First-principles data

| Crystal | Case | Method | Remark | TS energy shift, covered minus clean surface, gas-referenced [eV] |
|---|---|---|---|---|
| reaction Ru(C6H6)(chd)* → Ru(cyclo[CH2CHCHCHCHCH])(C6H6)* + H* on Ru(10-15) precovered with 5.9 NH per nm² | 1.69 nm² cell, chd: 1,3-cyclohexadiene | rev-vdW-DF2 | this method missed its lab check on clean surfaces' barriers; the barrier may be far too high, as the path may not begin at the reactant's lowest pose; the layer rearranges into a higher form than its reference, and a lower one may exist; the search may have missed a lower arrangement of the layer; DFT didn't follow the whole path; the clean surface's value is doubtful | 2.51 |